Computed values

1. Ru2AuAl3 [P4/mmm], (110) surface, 8.7 Å film: r2SCAN+SOC (remark: doubtful: it includes the strain energy of another functional's geometry) surface energy 1.85 J/m^2
2. Pb<sub>2</sub>CdSnTe<sub>4</sub> [P4mm], Bi<sub>Te</sub> center (next to 1 Cd, 1 Pb and 4 Sn), 1/16 substitution: DFT-HSE06 substitution energy E<sub>sub</sub> 1.18 eV
3. MgZnGa [C2/m], (100) surface, 11.3 Å film: DFT-PBEsol surface energy 0.91 J/m^2
4. (110)-oriented Ti<sub>3</sub>MoSi<sub>4</sub> surface [Cmc2<sub>1</sub>], slab thickness = 11.7 Å: DFT-PBEsol density of states N(E) averaged over approximately E<sub>F</sub> ± 0.2 eV 0.677 states/eV per atom
5. Pt<sub>2</sub>GeSn [Pmmn]: BLYP density of states N(E) averaged over approximately E<sub>F</sub> ± 0.2 eV 0.394 states/eV per atom
6. (001)-oriented titanium diselenide surface [Fd-3m], slab thickness = 5.0 Å: HISS IP 6.28 eV
7. palladium trifluoride [R-3c], Vac<sub>Pd</sub><sup>×</sup> center, 32-atom simulation cell: DFT-r2SCAN average outward displacement of the defect's nearest neighbors 0.224 angstrom, maximum host-atom displacement 0.237 angstrom
8. La<sub>2</sub>ZnPtO<sub>6</sub> [C2/m], Li<sub>Zn</sub> center, 1/4 substitution: DFT-r2SCAN lattice parameter along the a axis 9.738 angstrom, lattice constant b 5.541 angstrom, cell length c 5.677 angstrom, average distance from the dopant site to its 6 nearest neighbors 2.063 angstrom, relative change in mean atomic volume -0.720 %